compound; case; theory; remark; mean electron affinity χ of the two faces, referenced to the bulk conduction band minimum [eV]
T-phase (P42/nmc) HfO2 (112) film with 5 layers of metal ions and vacuum on both sides; orientation given in the axes of a 3.6 × 3.6 × 5.2 Å cell, both faces clean, constrained to its original symmetry; r²SCAN+rVV10; "not checked against measurements; keeps its phase only while its symmetry is held; the k-mesh can miss a band edge"; 1.52
freestanding SnO2 thin film with (001) surfaces and 6 cation layers derived from the orthorhombic α-PbO2-type structure (Pbcn); Miller indices referred to a 4.7 × 5.7 × 5.2 Å cell, clean surface; r²SCAN+rVV10; "not checked against measurements; the k-mesh can miss a band edge"; 6.32